When RuCoZnSi [F-43m, cubic] is calculated with DFT (r2SCAN), the density of states within about 0.4 eV of the Fermi level is 0.373 states/eV per atom.
When a nanosheet of CrPCl is calculated with r²SCAN+rVV10 (remark: doubtful: it includes the strain energy of another functional's geometry), the formation energy is -0.50 eV per atom.
We ran SCAN on Ba2TaSnO6 [P4/mmm, tetragonal] (remark: doubtful: it includes the strain energy of another functional's geometry) and found that its formation energy is -2.85 eV per atom.
We ran DFT-PBEsol on Mg3AsP [P-3m1, trigonal] (m/n superlattice, m = 2, n = 2) and found that its mean electronic relative permittivity is 10.12 and its long-wavelength refractive index (mean over directions) is 3.181.
When WMoSe2S2 [P3m1, trigonal] (m/n superlattice, m = 4, n = 4) is calculated with MS2 (remark: doubtful: it includes the strain energy of another functional's geometry), the formation energy is -0.74 eV per atom.
We ran DFT (r2SCAN) on K4Ag2AsP [Amm2, orthorhombic] (m/n superlattice, m = 1, n = 1) and found that its hole mass (harmonic mean over directions) is 1.855 m_e.
When Pb3CdTe2Se2 [Cm, monoclinic] (m/n superlattice, m = 1, n = 1) is calculated with MACE-MPA-0 (machine-learned potential), the volume is 31.1 Å³ per atom.
When Nb6GaSb [Pm-3, cubic] (m/n superlattice, m = 1, n = 1) is calculated with PET-OMAD-S (machine-learned potential), the formation energy is -0.26 eV per atom.
We ran r²SCAN+D3(BJ) on SrCaH4 [P4/mmm, tetragonal] (m/n superlattice, m = 1, n = 1) and found that its hole mass (harmonic mean over directions) is 0.321 m_e, its shear modulus (Hill average) is 29.51 GPa, its Young's modulus (Hill average) is 71.52 GPa, its Poisson's ratio (Hill average) is 0.212, its longitudinal speed of sound in a polycrystal is 5.711 km/s and its transverse speed of sound in a polycrystal is 3.453 km/s.
We ran DFT-PBE on HfZrN2 [P-6m2] and found that its lattice constant a is 3.174 Å, its lattice constant c is 5.471 Å, its density is 10.36 g/cm³, its mean distance to the nearest neighbour is 2.281 Å and its mean distance from N to its 6 nearest neighbours is 2.287 Å.
We ran DFT-PBE on Pd2GeSi [Pmn2_1, orthorhombic] and found that its density of states within about 0.4 eV of the Fermi level is 0.299 states/eV per atom.
We ran SevenNet-l3i5 (machine-learned potential) on Fe2SiP [Pmc2_1, orthorhombic] and found that its volume is 11.5 Å³ per atom.
We ran DFT (r2SCAN) on HfZrS2TeSe [Pm, monoclinic] (m/n superlattice, m = 2, n = 2) (remark: doubtful: it includes the strain energy of another functional's geometry) and found that its formation energy is -1.53 eV per atom.
We ran DFT (r2SCAN) on a nanosheet of MoSe2 (parallel-stacked bilayer, Se on top of Se) and found that its ionization potential is 5.49 eV.
We ran DFT-PBEsol on Li2CuHgSb2 [P3m1] (1 + 1 superlattice) and found that its density of states within about 0.4 eV of the Fermi level is 0.279 states/eV per atom.
We ran HSE06@PBE on a nanosheet of BiSbSeTe2 (180°-twisted bilayer, Te-on-Te stacking) and found that its theoretical band gap is 0.73 eV.
When TaNbAsP [Pmn2_1, orthorhombic] (m/n superlattice, m = 2, n = 2) is calculated with DFT-PBE, the density is 9.389 g/cm³, the mean distance to the nearest neighbour is 2.561 Å, the lattice constant a is 3.380 Å, the lattice constant b is 6.856 Å, the lattice constant c is 11.59 Å and the mean distance from Nb to its 6 nearest neighbours is 2.588 Å.
When TaNbC2 [P-6m2, hexagonal] is calculated with MACE-MPA-0 (machine-learned potential), the bulk modulus is 285 GPa.
We ran PW91 on Hf2SnSiO8 [P-1, triclinic] (m/n superlattice, m = 1, n = 1) and found that its hole mass (harmonic mean over directions) is 2.096 m_e.
When LaYSc2O6 [P-3m1, trigonal] (m/n superlattice, m = 1, n = 1) is calculated with MACE-MPA-0 (machine-learned potential), the formation energy is -3.65 eV per atom.
We ran DFT-PBEsol on GaSbAl2N2As2 [P3m1, trigonal] (m/n superlattice, m = 2, n = 2) and found that its density is 4.731 g/cm³, its mean distance to the nearest neighbour is 2.111 Å, its lattice constant a is 3.818 Å, its lattice constant c is 23.54 Å, its mean distance from Ga to its 3 nearest neighbours is 2.254 Å and its mean distance from Sb to its 3 nearest neighbours is 2.245 Å.
When a sheet of CdCl2 (two layers, parallel, Cl over Cd) is calculated with PBE+D3(BJ), the lattice constant a is 3.838 Å, the mean distance to the nearest neighbour is 2.649 Å, the height between the outermost atoms is 8.812 Å and the spacing of the two layers' centres is 5.902 Å.
We ran DFT-PBE on Ti2AlBi [Pmma] and found that its lattice constant a is 8.344 Å, its lattice constant b is 3.948 Å, its lattice constant c is 4.650 Å, its density is 7.192 g/cm³, its mean distance to the nearest neighbour is 2.877 Å and its mean distance from Bi to its 12 nearest neighbours is 3.018 Å.
When Cd3ZnS2TeSe [Pm, monoclinic] (m/n superlattice, m = 1, n = 1) is calculated with Stillinger-Weber (force field), the shear modulus (Hill average) is 33.16 GPa, the Young's modulus (Hill average) is 83.90 GPa, the highest zone-centre vibration of the computed cell is 403.1 cm⁻¹, the Poisson's ratio (Hill average) is 0.265, the longitudinal speed of sound in a polycrystal is 4.431 km/s and the transverse speed of sound in a polycrystal is 2.504 km/s.